Calculated properties

Calculations on Ti₃HfO₈ (space group Cmmm) ([100] axis strained uniaxially by -1%) with DFT (PBE) yield a distance from Ti to its farthest first-shell neighbor of 2.035 Å and a mean lateral strain ε_lat of 0.144 %.

With HSE06@PBE, we obtain for Ge₂O₃ (space group Cmcm) a calculated energy gap of 3.4 eV.